According to revTPSS, Cs2KInBr2Cl2 (space group P2/m) (remark: doubtful: it includes the strain energy of another functional's geometry) has an enthalpy of mixing ΔH_mix from the P2/m end members Cs2KInBr4 and Cs2KInCl4 of 9.702 meV per atom.